First-principles data

According to PBEsol, the C interstitial at a (011) twin boundary in C54-phase TiSi2 (0.88 solute atoms nm⁻², cell setting with a shortest and c longest) (remark: not checked against measurements) has a segregation energy from the same sort of site in bulk TiSi2 (negative if bound) at the most stable site of -0.17 eV.